Simulation summary

## SrAgIn2Sn (100) surface (I4mm, No. 107), film thickness 9.2 Å
r2SCAN results
specific surface energy: 0.66 J/m2

## Sc5ZrRh4 (P4/mmm), (110) surface, 6.8 Å film
LDA results
remark: doubtful: it includes the strain energy of another functional's geometry
specific surface energy: 1.88 J/m2

## Hf3IrAu2Al3 (10-10) surface (P-62m, No. 189), film thickness 17.3 Å
PBEsol results
specific surface energy: 2.07 J/m2

## β-NaFeO2-type magnesium tin nitride (100) surface, film thickness 11.8 Å
PBEsol results
specific surface energy: 1.68 J/m2

## LaAsS (010) surface (Pnma, No. 62), film thickness 7.9 Å
r2SCAN results
specific surface energy: 0.93 J/m2

## WIr3Co2 (C2/m), (110) surface, 7.6 Å film
r2SCAN results
specific surface energy: 2.97 J/m2

## HfAuIn (110) surface (I4/mmm, No. 139), film thickness 7.2 Å
r2SCAN+SOC results
remark: doubtful: it includes the strain energy of another functional's geometry
specific surface energy: 1.21 J/m2

## HfCo2Al5 (I4/mmm), (100) surface, 9.8 Å film
PBEsol results
specific surface energy: 2.21 J/m2

## Sc5PSe4 (100) surface (I4/m, No. 87), film thickness 17.0 Å
PBEsol results
specific surface energy: 0.96 J/m2

## CoNiCu (100) surface (P4/nmm, No. 129), film thickness 4.9 Å
PBEsol results
specific surface energy: 2.53 J/m2

## Ca3Mg4 (P63/m), (10-10) surface, 8.1 Å film
AM05 results
remark: doubtful: it includes the strain energy of another functional's geometry
specific surface energy: 0.79 J/m2

## Au2Sn (I4/mmm), (101) surface, 10.2 Å film
r2SCAN results
specific surface energy: 0.59 J/m2

## AgZnGa (11-20) surface (P3m1, No. 156), film thickness 4.4 Å
r2SCAN results
specific surface energy: 0.81 J/m2

## YSc2ZrSb2 (100) surface (I4mm, No. 107), film thickness 8.3 Å
MACE-MPA-0 (machine-learned potential) results
specific surface energy: 0.98 J/m2

## Tl2WBr6 (101) surface (I4/m, No. 87), film thickness 5.9 Å
PET-OMAD-S (machine-learned potential) results
specific surface energy: 0.06 J/m2

## GaAlNP (110) surface (Pmc21, No. 26), film thickness 15.2 Å
MACE-MPA-0 (machine-learned potential) results
specific surface energy: 0.69 J/m2

## Pb2SnS3 (Immm), (100) surface, 4.1 Å film
TPSS results
remark: doubtful: it includes the strain energy of another functional's geometry
specific surface energy: 0.15 J/m2

## LaZr2Ir2 (I4/mmm), (100) surface, 6.8 Å film
PET-OMAD-S (machine-learned potential) results
specific surface energy: 1.57 J/m2

## Zr2Co2Sn (101) surface (P4/mbm, No. 127), film thickness 11.9 Å
HSEsol results
remark: doubtful: it includes the strain energy of another functional's geometry
specific surface energy: 2.10 J/m2

## BaIr2As2 (100) surface (I4/mmm, No. 139), film thickness 4.0 Å
LDA results
remark: doubtful: it includes the strain energy of another functional's geometry
specific surface energy: 1.12 J/m2

## CoAl5 (11-20) surface (P-3m1, No. 164), film thickness 8.4 Å
EAM (force field) results
specific surface energy: 1.50 J/m2

## KAg2SbSe4 (I-42m), (100) surface, 10.5 Å film
PET-OMAD-S (machine-learned potential) results
remark: doubtful: the cells may differ in a second way, such as a distortion that only some of them made, so their differences needn't come from the stated change
specific surface energy: 0.14 J/m2

## ScCoP (010) surface (Pnma, No. 62), film thickness 7.4 Å
r2SCAN+rVV10 results
specific surface energy: 2.40 J/m2

## SrInN (P4/nmm), (100) surface, 3.8 Å film
r2SCAN+D3(BJ)-ATM results
specific surface energy: 0.80 J/m2